Ga1 In1 N3 Y1 (001) (P21), 10.6-Å-thick slab by r²SCAN+SOC (remark: doubtful: it includes the strain energy of another functional's geometry) => surface energy 1.53 J m-2
B1 Ca1 N3 Sr2 (110) (P4/mmm), 10.4-Å-thick slab by DFT-PBEsol => surface energy 0.52 J m-2
Ga1 In1 O6 W1 (100) (P-421m), 4.7-Å-thick slab by DFT (r2SCAN) => surface energy 1.04 J m-2
Cr1 Mo4 (110) (I4/m), 9.7-Å-thick slab by PET-OMat-S (machine-learned potential) => surface energy 2.97 J m-2
Ba1 Gd2 O5 Pd1 (101) (P4/mbm), 4.4-Å-thick slab by hybrid DFT (HSE06) (remark: doubtful: it includes the strain energy of another functional's geometry) => surface energy 1.13 J m-2
Cr5 Mo4 (110) (I4/mmm), 18.9-Å-thick slab by hybrid DFT (HSE06) (remark: doubtful: it includes the strain energy of another functional's geometry) => surface energy 3.16 J m-2
PbSn4S5 (I4), (100) surface, 4.6 Å film by DFT-PBEsol => surface energy 0.33 J m-2
In1 Pu2 Rh2 (100) (P4/mbm), 3.7-Å-thick slab by MACE-MPA-0 (machine-learned potential) => surface energy 1.18 J m-2
Nb2 Ti1 (101) (I4/mmm), 12.4-Å-thick slab by hybrid DFT (HSE06) (remark: doubtful: it includes the strain energy of another functional's geometry) => surface energy 1.98 J m-2
Al1 Ti5 Zn2 (100) (I4/mmm), 4.0-Å-thick slab by r²SCAN+D3(BJ) (remark: doubtful: it includes the strain energy of another functional's geometry) => surface energy 2.12 J m-2
chalcopyrite AgGaS2 (I-42d), (110) surface, 4.0 Å film by DFT (r2SCAN) (remark: doubtful: it includes the strain energy of another functional's geometry) => surface energy 0.38 J m-2
Au1 In1 La3 Mg2 Pt2 (010) (Amm2), 6.6-Å-thick slab by HISS (remark: doubtful: it includes the strain energy of another functional's geometry) => surface energy 1.15 J m-2
Ag2 Al6 Ga1 (100) (C2/m), 8.5-Å-thick slab by hybrid DFT (HSE06) (remark: doubtful: it includes the strain energy of another functional's geometry) => surface energy 0.95 J m-2
YFeGe (I4/mmm), (100) surface, 8.0 Å film by DFT (LDA) (remark: doubtful: it includes the strain energy of another functional's geometry) => surface energy 1.89 J m-2
InAl4N2P3 (R3m), (11-20) surface, 3.6 Å film by r²SCAN+rVV10 => surface energy 0.70 J m-2
O5 Sr2 Zn3 (010) (Immm), 4.2-Å-thick slab by vdW-DF3-opt1 (remark: doubtful: it includes the strain energy of another functional's geometry) => surface energy 0.87 J m-2
C1 Hf2 Zn1 (001) (Cmcm), 4.5-Å-thick slab by r²SCAN+SOC (remark: doubtful: it includes the strain energy of another functional's geometry) => surface energy 1.85 J m-2
Pt1 V7 (100) (I4/mmm), 6.3-Å-thick slab by MACE-MPA-0 (machine-learned potential) => surface energy 2.36 J m-2
Cu2 Pd3 V1 (110) (P4/mmm), 11.6-Å-thick slab by PET-MAD-S 1.6 (machine-learned potential) => surface energy 1.92 J m-2
cobalt phosphosulphide (CoPS) (Pmn21), (010)-oriented surface, 4.4-Å-thick slab by mBEEF (remark: doubtful: it includes the strain energy of another functional's geometry) => surface energy 1.41 J m-2
Mo3 Ta1 (001) (P4/nmm), 12.7-Å-thick slab by hybrid DFT (HSE06) (remark: doubtful: it includes the strain energy of another functional's geometry) => surface energy 4.39 J m-2
Hf1 Pt2 Sc1 Sr1 (100) (I-4m2), 4.5-Å-thick slab by MACE-MPA-0 (machine-learned potential) => surface energy 1.01 J m-2
C2 Hf2 N1 Zr1 (10-10) (P-3m1), 5.6-Å-thick slab by r²SCAN+SOC (remark: doubtful: it includes the strain energy of another functional's geometry) => surface energy 3.92 J m-2
Cu1 La2 Ni1 Pd1 (010) (P21/m), 14.5-Å-thick slab by HSEsol (remark: doubtful: it includes the strain energy of another functional's geometry) => surface energy 1.19 J m-2